| Crystal | System | Theory | Remark | Result |
|---|---|---|---|---|
| hydroxylated (101) face of α-cristobalite SiO2 with 4.9 OH nm⁻² present as single silanols | band of the O-H stretch of weakly hydrogen-bonded OH bonded to Si (the higher in wavenumber of 2 such; 2 modes per cell) at the reacting site before the step O-H* + HfCp(NMe2)3 → O-Hf(C5H5)(NMe2)2* + HNMe2, slab model with a cell area of 1.6 nm² | PBEsol | not checked against measurements | per-cell infrared absorption intensity for light polarized normal to the surface 2.6 km/mol |
| InGaZnO4 (amorphous, surface OH: 6.9 nm⁻²) | band of the bend of OH bonded to two Zn (mixed with the twist of SiH2 bonded to two O; torsion of OH bonded to Si; the higher in wavenumber of 2 such; one mode per cell) at the reacting site after the step O-SiH3* + H2O → O-SiH2(OH)* + H2 (earlier: SiH3(NiPr2) binds at O-H and loses NiPr2 as HNiPr2), slab model with a cell area of 1.2 nm² | PBEsol | not checked against measurements; one small patch, and a learned potential made the glass; the product may have lower forms | per-cell infrared absorption intensity for light polarized normal to the surface 12 km/mol |
| hydroxyl-terminated α-Al2O3(0001) (15.3 μ-OH/nm²) | band of the O-H stretch of hydrogen-bonded OH bonded to two Al (the lower in wavenumber of 2 such; one mode per cell) at the reacting site after the step O-H* + (O)2MoF4* → (O)3MoF3* + HF (earlier: MoF6 binds at O-H and loses F as HF, then the grafted group loses F as HF to another O-H), slab model with a cell area of 1.4 nm² | rev-vdW-DF2 | not checked against measurements; the product may have lower forms | per-cell infrared absorption intensity for light polarized normal to the surface 60 km/mol |
| Mo(110), with half a layer of O in threefold hollows (2×1) | band of the O-H stretch of OH bonded to three Mo (one mode per cell) at the reacting site after the step H2O → OH* + H* (H2O dissociates at a bond to H), 1.1 nm² cell | PBEsol | not checked against measurements; the product may have lower forms | per-cell infrared absorption intensity for light polarized normal to the surface 39 km/mol |
| bare (0001)-oriented Ru | band of the rock of CH3 bonded to three Ru (the lower in wavenumber of 2 such; one mode per cell) at the reacting site after the step InMe3 → InMe2* + Me*, slab model with a cell area of 1.0 nm² | PBEsol | not checked against measurements; the product may have lower forms | per-cell infrared absorption intensity for light polarized normal to the surface 0.0 km/mol |
| m-HfO2(001), aminated, with bridging NH2 and bridging OH densities of 3.8 and 3.8 per nm² respectively | band of the Hf-Cl stretch of Cl bonded to Hf (the higher in wavenumber of 2 such; one mode per cell) at the reacting site after the step N-H* + HfCl4 → N-HfCl3* + HCl, slab model with a cell area of 1.1 nm² | PBEsol | not checked against measurements; the product may have lower forms; rough, from few k-points | per-cell infrared absorption intensity summed over x and y in the surface plane 56 km/mol |
| β-Si3N4(0001) (NH2: 6.0 nm⁻², NH: 6.0 nm⁻²) | band of the rock of NH2 bonded to Si (mixed with the twist of NH2 bonded to Hf and Si; the higher in wavenumber of 2 such; one mode per cell) at the reacting site after the step N-H* + N-Hf(NH2)3* → (N)2Hf(NH2)2* + NH3 (earlier: HfCl4 binds at N-H and loses Cl as HCl, then NH3 replaces the grafted group's Cl with NH2, releasing HCl (three times)), slab model with a cell area of 1.5 nm² | rev-vdW-DF2 | not checked against measurements; the product may have lower forms | per-cell infrared absorption intensity for light polarized normal to the surface 0.5 km/mol |
| (110)-oriented silicon with hydrogen surface termination outside the reaction site | band of the bend of SiH bonded to Ge and two Si (2 modes per cell) at the reacting site after the step SiH3CH3(g) → SiH2CH3* + H* (at two bonded surface atoms (bare Ge and bare Ge)), slab model with a cell area of 1.3 nm² | r2SCAN+rVV10 | not checked against measurements; the product may have lower forms | per-cell infrared absorption intensity for light polarized normal to the surface 1.6 km/mol |
| bare (111)-oriented Ir | band of the Hf-N stretch of N bonded to two C and Hf (mixed with the rock of CH3 bonded to N; one mode per cell) at the reacting site after the step Hf(NMe2)4 → Hf(NMe2)3* + NMe2*, slab model with a cell area of 1.0 nm² | PBEsol | not checked against measurements; the product may have lower forms | per-cell infrared absorption intensity for light polarized normal to the surface 6.7 km/mol |
| AlN(10-10), with one NH2 on each top Al and one H on each top N | band of the bend of NH bonded to Al and Hf (mixed with the bend of NH bonded to three Al; the higher in wavenumber of 2 such; one mode per cell) at the reacting site before the step N-H* + N-Hf(NH2)3* → (N)2Hf(NH2)2* + NH3 (earlier: HfCl4 binds at N-H and loses Cl as HCl, then NH3 replaces the grafted group's Cl with NH2, releasing HCl (three times)), 0.9 nm² cell | r2SCAN+rVV10 | not checked against measurements | per-cell infrared absorption intensity for light polarized normal to the surface 87 km/mol |